Computed values

Q: What does DFT (PBEsol) give for Ga2TaNbO8 (P2)?
A: The mixing enthalpy with respect to P2/c GaTaO<sub>4</sub> and P2/c GaNbO<sub>4</sub> is -0.140 meV atom⁻¹.